DFT results

| crystal | space group | system | functional | remark | ¹⁷O A-tensor eigenvalue of smallest magnitude [MHz] | principal component of A(¹⁷O) with the second-largest magnitude [MHz] | oxygen-17 hyperfine interaction tensor eigenvalue farthest from zero [MHz] | core contribution to the ¹⁷O Fermi contact term [MHz] |
|---|---|---|---|---|---|---|---|---|
| polar orthorhombic HfO2 | No. 29 | aluminum–vacancy complex (AlHf–VO), charge 0, spin 1/2, on the O site with 4 Hf at a mean 2.18 Å, about C1 symmetry, nucleus: O with 4 Hf at 2.12 to 2.22 Å, 2.21 Å from the atom with the most spin | HSE | the electron may be partly the host's own | -10.2 | -10.3 | -21.8 | 2.16 |